DFT results

Crystal & Case & Method & Remark & Mg(attacked)–O(leaving) distance [Å] & Distance of the molecule's nitrogen atom from the attacked magnesium atom [Å] & N(molecule)–H(transferred) distance [Å] & Distance between the leaving O and the transferred H [Å] \\
\hline
glassy MgSiO3 & reaction Mg-O + NH3 → Mg-NH2 + H-O of one molecule with one Mg-O bond, typical Mg–O bond of 1.96 Å, with 4 O around the attacked Mg and 1 Si plus 3 Mg on the leaving O, at angles of 90°, 95° and 156° to the bond, reactant complex & r²SCAN+rVV10 & a learned potential made the glass; other bonds change too & 2.00 & 2.44 & 1.03 & 1.60 \\